Calculated properties

compound	symmetry	case	experiment	functional	remark	result
hexagonal Zr3InN2	No. 194	O_N, 1 in 12	-	HSE06 hybrid DFT	-	substitution energy -1.42 eV
YCu2Si2	Fmmm	-	-	vdW-DF3-opt2	-	average volume per atom 15.5 Å^3/atom
cubic Mo (001)	No. 223	5.6 Å film	Mo (bcc, Im-3m): mean surface energy 2.2 J/m²	HSE06 hybrid DFT	doubtful: it includes the strain energy of another functional's geometry	surface energy per unit area 3.35 J m-2
YBiO2I2	P4mm	neutral I vacancy (next to 1 Bi, 8 I, 4 O and 4 Y), 24-atom cell	-	r2SCAN meta-GGA	doubtful: the moment doesn't fit the electron count, so bands are partly filled on this k-mesh	total spin magnetic moment of the cell 0.778 Bohr magnetons; highest spin magnetic moment among all atomic sites 0.021 Bohr magnetons